DFT results

According to optB88-vdW//rev-vdW-DF2, SiH$_{3}$N(CH$_{3}$)$_{2}$* → N(CH$_{3}$)$_{2}$* + SiH$_{3}$* on Cl-precovered, Si-terminated TaSi$_{2}$(10$\bar{1}$2) (7.9 Cl/nm²) (1.53 nm² surface supercell) (remark: the same calculation in rev-vdW-DF2 missed its lab check on clean surfaces' barriers; the layer has a lower arrangement that the search missed; the surface itself rearranges; the layer rearranges into a higher form than its reference, and a lower one may exist; may include a further rebuilding of the surface; any barrier to entering the layer is left out) has an energy of the transition state relative to the gas-phase reactant of 0.06 eV.